Simulation summary

Q: What does PBE+D3(BJ) give for AlB5N5P [P3m1] (at 6 GPa)?
A: The mean atomic volume is 8.5 Å³/atom.